boron atom in an interstitial hole at the Σ5 (310)[001] symmetric tilt coincidence-site-lattice boundary in CsCl-structure NiAl (one segregated atom for every 0.78 nm² of boundary) was studied in DFT-PBEsol (remark: not checked against measurements), where its ground-state-site segregation energy from an interstitial site in bulk NiAl (negative if energetically favourable) equals -3.53 eV.